| Compound | System | Method | Remark | Result |
|---|---|---|---|---|
| Si(100)-2×1 fully terminated by H–Si–Si–H dimers | reaction Si-H* + GeBr4 → Si-GeBr3* + HBr (ligand exchange on a hydrogen-ended surface), computational cell spanning 1.18 nm^2 | RPBE//r²SCAN+rVV10 | not checked against measurements | activation barrier (from the adsorbed state) 2.01 eV; transition-state energy (relative to the separated reactants) 2.38 eV; reverse barrier (from the adsorbed products) 1.95 eV; overall barrier (largest rise from any state to a later one, desorption included) 2.38 eV |
| SiH2I2(ads) → SiHI2(ads) + H(ads) over O-precovered (12.3 per nm²) Ru/Si-terminated RuSi(110) of the CsCl type | periodic surface cell of 0.97 square nanometres | optB88-vdW//rev-vdW-DF2 | the same calculation in rev-vdW-DF2 missed its lab check on clean surfaces' barriers; the layer has a lower arrangement that the search missed; the surface itself rearranges; counts from the reactant's rearranged layer; the search may have missed a lower arrangement of the layer; may include a further rebuilding of the surface | energy of the transition state relative to the gas-phase reactant 0.19 eV |
| β-ZrF4(100) with one added ZrF4 unit | reaction Zr* + 4 F* + 4 HI(g) → ZrI4(g) + 4 HF(g) at the added Zr atom (originally bonded to 6 F), 1.54 nm² cell | HSE06-D3(BJ)//r²SCAN+rVV10 | r2SCAN+rVV10 missed its lab check on which materials etch | overall reaction energy per atom removed 2.37 eV |
| In-Ga-Zn oxide (amorphous, 2:1:3 metal atomic ratio) | O atom (bonded to 3 In and 1 Zn at 1.99 to 2.29 Å), defect-free quenched configuration #4 | HSE06 on r²SCAN geometries | such values missed their lab check; a learned potential made the glass | quadrupole coupling C_Q of ¹⁷O 2.67 MHz |
| reaction Sc(Me-amd)3* → Sc(CH3NC(CH3)NCH2)(Me-amd)2* + H* on Al/Sc-terminated Al3Sc(111) precovered with 2.5 CH3CH(CH2)CH3 per nm² | 2.03 nm² cell, Me-amd: N,N'-dimethylacetamidinate | rev-vdW-DF2 | - | C-H distance in the transition state (breaking bond) 1.70 Å; magnitude of the transition state's imaginary frequency (rigid slab) 763 cm-1; net Bader charge on the adsorbate in the transition state -1.35 e; zero-point correction to the forward barrier -0.24 eV |
| In-Ga-Zn oxide (amorphous, 1:2:1 metal atomic ratio) | O atom (bonded to 2 In and 2 Ga; to 2 In and 1 Ga without the defect; 3.05 Å from the defect) at an O vacancy with two H 2.2 and 4.7 Å away (charge +2; as one H on metal and a hydroxyl; the missing O was bonded to 2 In, 1 Ga and 1 Zn; the metals nearest to the vacant site are Zn at 2.0 Å, Ga at 2.1 Å, In at 2.5 Å, In at 2.9 Å and Ga at 3.2 Å) | LAK on r²SCAN geometries | such values missed their lab check; a learned potential made the glass | quadrupole coupling C_Q of ¹⁷O -3.25 MHz |
| regular C-C bond with an added F atom near the SiO2/polar-face 4H-SiC interface (model 4) | 1.1 Å into the 4H-SiC from its (0001) silicon-face interface with SiO2 (interface 1) | HSE06 | one site in one model; the passivant doesn't stay bonded at the defect; the defect moves or rebonds away from this site; its depth differs with its charge; this method missed its lab check | transition level above valence band of 4H-SiC (+1/-1) 1.28 eV |
| the reaction Ir(EtCp)(cod)* → Ir(EtCp)* + cod* on Ir(111) precovered with 3.7 CO per nm² | 1.61 nm² cell, cod: 1,5-cyclooctadiene | harmonic transition-state theory on rev-vdW-DF2 | this method missed its lab check on clean surfaces' barriers; the barrier may be too high, as the path starts above the reactants' lowest state; a lower path, on which other bonds change too, may exist; DFT didn't follow the whole path; may be too fast, as any rise to the separated fragments isn't counted | log10 of the forward rate constant in s⁻¹ (200 °C) -5.2; log10 of the forward rate constant in s⁻¹ (300 °C) -1.9; log10 of the forward rate constant in s⁻¹ (400 °C) 0.4; log10 of the reaction probability per collision from the gas (300 °C, if the layer doesn't block it) -8.0 |